Computed values

Calculations on Mg<sub>6</sub>MnCrO<sub>8</sub> [P4/mmm] with r2SCAN+U yield a net spin moment of 0.56 Bohr magnetons per atom.
Calculations on Pd8In2Bi [P4/mmm] with r2SCAN meta-GGA yield a C<sub>abs</sub>/V of a small sphere in water (400–700 nm) of 18 μm²/μm³ and a C<sub>abs</sub>/V of a small sphere in water (700–1350 nm) of 3.3 μm²/μm³.
Calculations on AuPt2Te3 [P-3m1] with r2SCAN meta-GGA (remark: metallic, and in good metals electrons carry most of the heat) yield a bulk-to-shear modulus ratio of 3.27, a compressional wave velocity of 2.89 km s⁻¹, a speed of sound (transverse waves) of 1.35 km s⁻¹, an average sound velocity of 1.52 km s⁻¹, a Debye characteristic temperature of 157 K and a minimum lattice thermal conductivity of 0.38 W/m·K.
Calculations on GaNb<sub>2</sub>F<sub>11</sub> [Ibam] with r2SCAN shifted to the HSE06 gap yield a refractive index at 589 nm for light polarized along a of 1.62, a real part of the refractive index for E ∥ b at 589 nm of 1.70 and a refractive index n in the crystallographic c direction at λ = 589 nm of 1.69.
Calculations on Ti<sub>6</sub>VO<sub>12</sub> [P-1] with r2SCAN+U shifted to the HSE06 gap yield a calculated onset–gap separation (E<sub>onset</sub> − E<sub>gap</sub>) of 0.07 eV, a lowest photon energy with direct absorption coefficient α<sub>dir</sub> ≥ 10 μm⁻¹ of 1.44 eV, a direct contribution to the absorption coefficient at 589 nm of 12 per μm and a theoretical maximum power conversion efficiency of a 0.5 μm thick solar cell from direct absorption of 30.4 %.
Calculations on Cs<sub>3</sub>NaTe<sub>2</sub> [Ibam] with r2SCAN+rVV10 yield an electron effective mass along the a axis of 0.26 m_e, an electron effective mass along [010] of 0.32 m_e and an effective electron mass in the c direction of 0.35 m_e.
Calculations on BaCaEuSb<sub>2</sub> [Cmc2<sub>1</sub>] with HSE06 hybrid DFT yield a calculated minimum direct band gap of 0.59 eV.
Calculations on Rb<sub>2</sub>NaNpSe<sub>4</sub> [P2/m] with r2SCAN+rVV10 yield a principal EFG component V<sub>zz</sub> at the Na site of -0.29 ×10²¹ V/m², a Na-site field-gradient asymmetry parameter of 0.81, a Na quadrupolar coupling magnitude of 0.732 MHz and a highest pure quadrupole resonance frequency of sodium of 0.404 MHz.